Computed values

Formula & Symmetry & System & expt. & Method & Remark & Result \\
\hline
AgSbCl$_6$ & R$\bar{3}$, #148 & - & - & r2SCAN & - & formation energy from the elements -0.81 eV per atom \\
KCd3InO5 & R3m & - & - & HSE06 & - & theoretical direct band gap 0.05 eV \\
Ta$_{11}$W$_3$Pt$_2$Se$_2$ & P4mm, #99 & compare: mixture & - & LDA & - & LDA equilibrium volume 16.86 Å³ per atom; E$_{form}$ calculated within the LDA -0.334 eV per atom \\
BaAl$_2$SiS$_6$ & Cc, #9 & - & - & HSE06 & - & theoretical direct band gap 4.28 eV \\
NiBe$_9$ & R3m, #160 & - & - & r2SCAN & - & shear modulus G 117 GPa; Young's modulus 273 GPa \\
MnB$_2$O$_4$ & C2, #5 & - & - & r²SCAN+U & - & maximum magnetic moment on an individual atom 4.19 Bohr magnetons; net magnetization 0.00 T; E(lowest non-FM order) − E(FM) -15.7 meV per magnetic atom \\
V$_5$Ir$_3$ & P$\bar{4}$m2, #115 & - & - & r2SCAN & - & mass density 12.69 g/cm³; E$_{hull}$ (compound itself excluded from the hull) 36 meV atom⁻¹; cohesive energy 6.14 eV per atom; DOS at the Fermi level 1.01 per eV per atom \\
KNiZrF$_7$ & Cmcm, #63 & - & - & r²SCAN+U & the magnetic order is undecided & net spin moment 0.20 μ_B/atom \\
MnFe$_2$S$_4$ & I$\bar{4}$2m, #121 & - & - & r²SCAN+rVV10 & - & mass density 3.42 g/cm³; E$_{hull}$ (compound itself excluded from the hull) 74 meV atom⁻¹; cohesive energy 4.30 eV per atom \\
YMg$_3$ & R$\bar{3}$m, #166 & - & - & PBE & - & shear modulus G 11 GPa; Young's modulus 30 GPa \\
Ba$_2$Co$_2$Al$_2$F$_3$ & P4/nmm, #129 & - & - & r2SCAN & - & mass density 5.05 g/cm³; E$_{hull}$ (compound itself excluded from the hull) 201 meV atom⁻¹; cohesive energy 4.72 eV per atom; DOS at the Fermi level 0.21 per eV per atom \\
CoAs & P63/mmc & - & CoAs (Pnma): density 8.22 g/cm³ (300 K) & r2SCAN & - & mass density 8.21 g/cm³; E$_{hull}$ (compound itself excluded from the hull) 43 meV atom⁻¹; cohesive energy 3.96 eV per atom; DOS at the Fermi level 0.49 per eV per atom \\
Rb$_2$FeAuCl$_6$ & I4/mmm, #139 & - & - & r²SCAN+rVV10 & - & volume 25.8 Å³ per atom \\
FeCoB & Fmmm, #69 & - & - & r2SCAN & - & mass density 7.87 g/cm³; E$_{hull}$ (compound itself excluded from the hull) 45 meV atom⁻¹; cohesive energy 5.41 eV per atom; DOS at the Fermi level 0.51 per eV per atom \\
MoOCl$_2$ & C2/m, #12 & double counting: following, kelvin: 600 & - & PBEsol+DMFT at 600 K, paramagnetic & - & E$_g$ (DMFT, paramagnetic) 0.0 eV; DFT+DMFT mass enhancement factor 1.3; γ per formula unit (DMFT) 5.2 mJ/(mol K²); maximum persistent local moment μ$_{loc}$ (one Cartesian component, paramagnetic DMFT) 0.2 Bohr magnetons; maximum DMFT instantaneous local moment √⟨m_z²⟩ 1.70 Bohr magnetons \\
α-MnS & Fm$\bar{3}$m, #225 & - & density 4 g/cm³, cohesive energy 4.03 eV per atom & r2SCAN & - & mass density 4.18 g/cm³; E$_{hull}$ (compound itself excluded from the hull) 45 meV atom⁻¹; cohesive energy 4.17 eV per atom \\
Na$_3$H(OH)$_2$ & Ama2, #40 & - & - & PBE & - & formation energy from the elements -1.03 eV per atom \\
CsAuAs & Cmce & - & - & HSE06 & - & theoretical direct band gap 1.86 eV \\
Pr$_3$Zr$_2$Sb$_3$ & P4/mmm, #123 & - & - & r²SCAN+rVV10 & - & formation energy from the elements -1.03 eV per atom \\
LiVF$_5$ & C2/c, #15 & - & - & r²SCAN+U & - & formation energy from the elements -3.08 eV per atom \\
hexagonal Na$_3$P & - & - & - & HSE06 & - & theoretical E$_g$ 1.10 eV \\
Cs2MnCrO4 & Cmc21 & - & - & r²SCAN+rVV10 & the magnetic order is undecided & maximum magnetic moment on an individual atom 3.75 Bohr magnetons; net magnetization 0.00 T; E(lowest non-FM order) − E(FM) -77 meV per magnetic atom \\
LiBePO4 & I-4 & - & - & HSE06 & - & theoretical direct band gap 9.08 eV \\
Sr$_3$Fe$_2$O$_5$Br$_2$ & I4/mmm, #139 & - & - & r²SCAN linear response & - & energy width of the spin-wave dispersion from a linear-response (LR) calculation 127 meV; Curie-Weiss temperature from linear response -1184 K; linear-response magnon speed 45.8 km/s \\
Cu$_5$Ti$_2$I$_{13}$ & P1, #1 & - & - & r²SCAN+rVV10 & - & mass density 5.57 g/cm³; cohesive energy 2.96 eV per atom \\
CaNb$_3$O$_6$ & P6$_3$22, #182 & - & - & r2SCAN & - & theoretical E$_g$ 0.00 eV \\
Au$_2$InAl$_2$ & P6$_3$/mmc, #194 & - & - & r2SCAN & - & net spin moment 0.00 μ_B/atom \\
TaBO & P$\bar{3}$m1, #164 & - & - & r²SCAN+rVV10 & - & volume 10.6 Å³ per atom \\
Ni$_5$O$_8$ & C2/m, #12 & - & - & r²SCAN+U & - & net spin moment 0.00 μ_B/atom \\
Sc$_3$ZnC$_4$ & Immm, #71 & - & - & r2SCAN & - & mass density 4.41 g/cm³; E$_{hull}$ (compound itself excluded from the hull) 46 meV atom⁻¹; cohesive energy 5.95 eV per atom; DOS at the Fermi level 0.23 per eV per atom \\
LuAuO$_2$ & P6$_3$/mmc, #194 & - & - & PBE & - & formation energy from the elements -2.19 eV per atom \\
Hf$_2$BI & P6$_3$/mmc, #194 & - & - & r2SCAN & - & theoretical E$_g$ 0.00 eV \\